First-principles data

| Crystal | System | Theory | Remark | Result |
|---|---|---|---|---|
| nitrogen-on-oxygen substitutional defect in amorphous indium-gallium-zinc oxide (In:Ga:Zn molar ratio of 2:1:3) | at an O site originally bonded to Zn at 1.98 Å, Zn at 2.02 Å, In at 2.07 Å, In at 2.23 Å, Fermi level at the conduction band minimum, against ½N2 and ½O2 | HSE06 (relaxed in HSE06) | a learned potential made the glass; not checked against measurements, and a related check on crystals missed; one site in one model | formation energy (charge +1) 5.99 eV; formation energy (charge 0) 4.99 eV; formation energy (charge -1) 4.02 eV |
| Mo(NH3)(OH)* on the Mo/N-terminated β-Mo2N(001) surface | - | optB88-vdW//rev-vdW-DF2 | the same calculation in rev-vdW-DF2 missed its lab check | formation energy (against Mo(s), NH3(g), H2O(g) and H2(g)) -1.04 eV |
| O interstitial in amorphous InGaZnO4 (cooling rate 270 K/ps) | at a site where it rests at charge 0 as a peroxide ion, with O bonded to In at 2.16 Å, In at 2.19 Å, Zn at 2.37 Å, and O bonded to Zn at 1.96 Å, Zn at 2.06 Å, Fermi level at the conduction band minimum, against ½O2 | HSE06 (relaxed in HSE06) | a learned potential made the glass; not checked against measurements, and a related check on crystals missed; one site in one model; a lower form of another sort isn't counted | formation energy (charge -1) 0.27 eV |
| cyclo[CH(Si)CHCHCHCH] adsorbed on Si-terminated NiSi2(111) | - | optB88-vdW//rev-vdW-DF2 | the same calculation in rev-vdW-DF2 missed its lab check | formation energy (against SiH4(g), CH4(g) and H2(g)) 5.25 eV |
| Ni(111) with adsorbed CH3C(O)NCH | - | r2SCAN+rVV10//rev-vdW-DF2 | the same calculation in rev-vdW-DF2 missed its lab check | formation energy (against CH4(g), NH3(g), H2O(g) and H2(g)) 3.64 eV |
| C atom adsorbed on Ir(111) at an O precoverage of 3.9 nm⁻² | 1.03 nm² cell | r2SCAN+rVV10//rev-vdW-DF2 | the same calculation in rev-vdW-DF2 missed its lab check on clean surfaces | formation energy (against CH4(g) and H2(g)) 1.75 eV; change in adsorption energy from the clean surface (positive if weaker) 0.34 eV |
| Mo(111) with adsorbed OH | - | r2SCAN+rVV10//rev-vdW-DF2 | the same calculation in rev-vdW-DF2 missed its lab check | formation energy (against H2O(g) and H2(g)) -1.41 eV |
| interstitial O in amorphous In-Ga-Zn oxide (In:Ga:Zn = 10:1:1) | at a site where it rests at charge 0 as a peroxide ion, with O bonded to In at 2.13 Å, In at 2.20 Å, and O bonded to In at 2.14 Å, In at 2.29 Å, In at 2.47 Å, Fermi level at the conduction band minimum, against ½O2 | HSE06 (relaxed in HSE06) | a learned potential made the glass; not checked against measurements, and a related check on crystals missed; one site in one model | formation energy (charge 0) 1.08 eV; formation energy (charge -1) 0.36 eV; formation energy (charge -2) -0.48 eV |
| chlorine interstitial defect in amorphous In-Ga-Zn oxide of metal composition In:Ga:Zn = 4:1:1 | at a site where it rests at charge -1 as a chloride ion, with Cl bonded to Zn at 2.47 Å, In at 2.49 Å, In at 2.75 Å, In at 2.96 Å, Fermi level at the conduction band minimum, against ½Cl2 | DD-PBE0 | a learned potential made the glass; not checked against measurements; one site in one model | formation energy (charge -1) -0.32 eV |
| F on O's site in amorphous In-Zn oxide (In:Zn = 1:1) | at an O site originally bonded to In at 2.08 Å, In at 2.12 Å, In at 2.15 Å, Fermi level at the conduction band minimum, against ½F2 and ½O2 | HSE06 hybrid DFT | a learned potential made the glass; not checked against measurements; one site in one model; may include the glass's own relaxation; in a larger cell the conduction band may take its electrons | formation energy (charge -1) -0.24 eV |
| interstitial C near the interface of SiO2 on 4H-SiC(11-20) | 2.2 Å into the amorphous SiO2 from interface 1, bonded to 1 O + 1 Si at charge +2, bonded to 1 O + 2 Si at charge -2, Fermi level at the VBM of 4H-SiC, against graphite | HISS | one site in one model; includes a wider rearrangement of the stack; not checked against measurements | formation energy (charge +1) 3.74 eV; formation energy (charge 0) 4.28 eV; formation energy (charge -1) 8.18 eV |
| oxygen interstitial defect in amorphous In-Ga-Zn oxide of metal composition In:Ga:Zn = 3:1:2 | at a site where it rests at charge 0 as a peroxide ion, with O bonded to Ga at 1.95 Å, Zn at 2.38 Å, and O bonded to Zn at 1.98 Å, In at 2.40 Å, In at 2.50 Å, Fermi level at the conduction band minimum, against ½O2 | r2SCAN meta-GGA | a learned potential made the glass; not checked against measurements, and a related check on crystals missed; a single hole may be bound too weakly; one site in one model; includes a lasting rearrangement of the glass | formation energy (charge -1) 0.04 eV |
| an interstitial N2 molecule in amorphous In-Zn oxide (In:Zn = 1:3) | at a site beside a void where it rests at charge 0 as an N2 molecule, with N bonded to no metal, and N bonded to no metal, Fermi level at the conduction band minimum, against N2 gas | HISS | a learned potential made the glass; not checked against measurements; without dispersion; one site in one model | formation energy (charge 0) 1.59 eV |
| a Si vacancy near the interface of pseudomorphic Si0.75Ge0.25 on Si(001) | 3.4 Å into the Si from interface 1, at a site bonded to 4 Si, Fermi level at the VBM of Si0.75Ge0.25, against Si | HISS | one site in one model; a nearby site is lower; a lower state of another sort isn't counted; not checked against measurements | formation energy (charge 0) 4.86 eV |
| Ti(CH3CH(CH3)O) adsorbed on Al-terminated Al3Ti(110) | - | r2SCAN+rVV10//rev-vdW-DF2 | the same calculation in rev-vdW-DF2 missed its lab check | formation energy (against Ti(s), CH4(g), H2O(g) and H2(g)) 0.63 eV |
| Ru(cyclo[C(CH(CH3)2)CHCHC(CH2)CHCH]) adsorbed on Ru(0001) | - | r2SCAN+rVV10//rev-vdW-DF2 | the same calculation in rev-vdW-DF2 missed its lab check | formation energy (against Ru(s), CH4(g) and H2(g)) 8.47 eV |